Computed values

| Compound | Symmetry | Theory | Remark | Energy of mixing from In4AlSb5 and In4AlBi5 in the I-4 structure [meV/atom] |
|---|---|---|---|---|
| In4AlBi2Sb3 | P1, triclinic | r²SCAN | - | 2.114 |
| In4AlBi4Sb | P1 | HSE | doubtful: it includes the strain energy of another functional's geometry | 1.868 |
| In4AlBi3Sb2 | C2, monoclinic | r²SCAN | - | 2.434 |